Within r2SCAN+U+rVV10, Ti(HPO3)2 in P-3 is found to have an electron mass (in the ab plane) of 3.2 m_e.